Computed values

[PET-OMat-S (machine-learned potential)] Se3SnSr2 [P-3m1]: C44 = 35.05 GPa, VRH Poisson's ratio = 0.246, longitudinal wave speed cL in a polycrystal = 4.005 km/s, speed of sound (shear waves, polycrystal) = 2.323 km/s, ΘD (elastic) = 245.8 K
[DFT (LDA)] Ga2Ir [Fm-3m]: C44 = 35.60 GPa, VRH Poisson's ratio = 0.418, longitudinal wave speed cL in a polycrystal = 4.234 km/s, speed of sound (shear waves, polycrystal) = 1.590 km/s, ΘD (elastic) = 211.5 K
[MACE-MPA-0 (machine-learned potential)] Ga5AlSb6 [R3]: C44 = 23.16 GPa, VRH Poisson's ratio = 0.278, calculated Vickers hardness (empirical relation) = 3.975 GPa, longitudinal wave speed cL in a polycrystal = 4.075 km/s, speed of sound (shear waves, polycrystal) = 2.261 km/s, ΘD (elastic) = 242.1 K
[PET-OMAD-S (machine-learned potential)] α-NaFeO2-type HfN2Sr: C44 = 113.1 GPa, VRH Poisson's ratio = 0.205, longitudinal wave speed cL in a polycrystal = 6.072 km/s, speed of sound (shear waves, polycrystal) = 3.699 km/s, ΘD (elastic) = 505.6 K
[PET-OMat-S+D3(BJ) (machine-learned potential)] Be3HgZn2Te6 [P3m1]: C44 = 20.87 GPa, VRH Poisson's ratio = 0.290, longitudinal wave speed cL in a polycrystal = 3.727 km/s, speed of sound (shear waves, polycrystal) = 2.028 km/s, ΘD (elastic) = 227.6 K
[PET-MAD-S 1.6 (machine-learned potential)] Y3Au2Si [P4/mmm]: C44 = 25.65 GPa, VRH Poisson's ratio = 0.364, longitudinal wave speed cL in a polycrystal = 3.575 km/s, speed of sound (shear waves, polycrystal) = 1.654 km/s, ΘD (elastic) = 195.7 K
[DFT-PBEsol] In3P2Sb [P3m1]: C44 = 22.58 GPa, VRH Poisson's ratio = 0.304, calculated Vickers hardness (empirical relation) = 3.790 GPa, longitudinal wave speed cL in a polycrystal = 4.157 km/s, speed of sound (shear waves, polycrystal) = 2.204 km/s, ΘD (elastic) = 240.7 K
[PET-MAD-S 1.6 (machine-learned potential)] CdLiRbS2 [P3m1]: C44 = 21.49 GPa, VRH Poisson's ratio = 0.263, longitudinal wave speed cL in a polycrystal = 4.119 km/s, speed of sound (shear waves, polycrystal) = 2.337 km/s, ΘD (elastic) = 265.9 K